ordered In0.5Ga0.5Sb in P3m1, biaxial ε_∥ = -3%, (0001) plane by r2SCAN+rVV10 → volume 30.2 Å³ per atom
CuNi6Al in P4/mmm by SevenNet-0 (machine-learned potential) → energy of formation -0.21 eV per atom